Formula & System & Functional & Remark & Result \\
\hline
an uncharged 180° domain wall in an NbOI2-type monolayer of NbOBr2 & started between two pairs of chains, two walls per 2 cells & r2SCAN+rVV10 & not checked against measurements; the wall may be at a saddle, and functionals differ widely & σ$_{DW}$ (negative if stripe domains are more stable) 0.15 meV/Å; maximum polar displacement between domain walls normalized to the single-domain value 0.99 \\
uncharged 180° domain wall in an SnS-type monolayer of SnSe & at -2% strain along the armchair axis with the other axis held, started between two rows, two walls per 10 cells & r2SCAN+rVV10 & not checked against measurements; the wall may be at a saddle, and functionals differ widely & σ$_{DW}$ (negative if stripe domains are more stable) 31.73 meV/Å; wall width (from the steepest gradient between rows) 9.5 Å; maximum polar displacement between domain walls normalized to the single-domain value 0.94 \\